Calculated properties

| formula | system | functional | remark | vacancy-assisted diffusion activation energy measured from the Ta self-diffusion value (difference of migration barriers, less the binding to the vacancy) [eV] |
|---|---|---|---|---|
| Al on Ta's site in amorphous Ta50C25N25 | mean over sites | r2SCAN | not checked against measurements; a learned potential made the glass; some hops end in hardly any well; only 1 site gave a value; sites were chosen for an easy hop of the host's atom | -1.88 |